{"formula": "Ga2BiTe", "sg": "I41/amd", "xc": "r2SCAN+rVV10", "magnetization M [μB/atom]": 0.00}
{"formula": "sodium cyanamide (Na2CN2)", "sg": "C2/m, #12", "xc": "r2SCAN meta-GGA", "magnetization M [μB/atom]": 0.00}
{"formula": "LiZn2GaS4", "sg": "I-42m", "xc": "HSE06 hybrid DFT", "magnetization M [μB/atom]": 0.00}
{"formula": "Cd4ZnS5", "sg": "I-4, #82", "xc": "HSE06 hybrid DFT", "magnetization M [μB/atom]": 0.00}
{"formula": "Mg11Zn24GeO36", "sg": "Fmm2, #42", "xc": "r2SCANh", "magnetization M [μB/atom]": 0.00}
{"formula": "Sr2Pt4SbAs2", "sg": "I-4m2, #119", "xc": "r2SCAN meta-GGA", "magnetization M [μB/atom]": 0.00}
{"formula": "Mn2Co3Si", "sg": "P63/mmc, #194", "xc": "r2SCAN meta-GGA", "magnetization M [μB/atom]": 2.08}
{"formula": "CdAs4", "sg": "P41212", "xc": "r2SCAN+rVV10", "magnetization M [μB/atom]": 0.00}